Computed values

- elementary step Si2* → 2Si* on the Mo(110) surface: harmonic transition-state theory on r²SCAN+rVV10//rev-vdW-DF2 (remark: the same calculation in rev-vdW-DF2 missed its lab check on barriers; the saddle is mainly another motion than the bond's breaking) log10 of the forward rate constant in s⁻¹ (200 °C) 4.1, log10 of the forward rate constant in s⁻¹ (300 °C) 5.6, log10 of the forward rate constant in s⁻¹ (400 °C) 6.7, log10 of the backward rate constant in s⁻¹ (300 °C, per site at unit coverages) 6.5
- dissociation of SiClN(C(CH3)(NCH(CH3)2))(CH(CH3)2)* into SiN(C(CH3)(NCH(CH3)2))(CH(CH3)2)* and Cl* on the Si-terminated CoSi2(111) surface: harmonic transition-state theory on r²SCAN+rVV10//rev-vdW-DF2 (remark: the same calculation in rev-vdW-DF2 missed its lab check on barriers; the saddle is mainly another motion than the bond's breaking) log10 of the forward rate constant in s⁻¹ (200 °C) 3.2, log10 of the forward rate constant in s⁻¹ (300 °C) 4.9, log10 of the forward rate constant in s⁻¹ (400 °C) 6.0, log10 of the backward rate constant in s⁻¹ (300 °C, per site at unit coverages) 1.0
- the reaction CNH2* → NH2* + C* on Cu(111): harmonic transition-state theory on optB88-vdW//rev-vdW-DF2 (remark: the same calculation in rev-vdW-DF2 missed its lab check on barriers) log10 of the forward rate constant in s⁻¹ (200 °C) -12.3, log10 of the forward rate constant in s⁻¹ (300 °C) -8.0, log10 of the forward rate constant in s⁻¹ (400 °C) -4.9, log10 of the backward rate constant in s⁻¹ (300 °C, per site at unit coverages) 6.1
- reaction Co(Cp)* + O* → Co* + cyclo[CH(O)CHCHCHCH]* on Co(0001): harmonic transition-state theory on r²SCAN+rVV10//rev-vdW-DF2 (remark: the same calculation in rev-vdW-DF2 missed its lab check on barriers; the saddle is only one stage's, and another may be higher; a lower path, on which other bonds change too, may exist; DFT didn't follow the whole path) log10 of the forward rate constant in s⁻¹ (200 °C, per site at unit coverages) -12.1, log10 of the forward rate constant in s⁻¹ (300 °C, per site at unit coverages) -8.0, log10 of the forward rate constant in s⁻¹ (400 °C, per site at unit coverages) -5.0, log10 of the backward rate constant in s⁻¹ (300 °C, per site at unit coverages) 0.3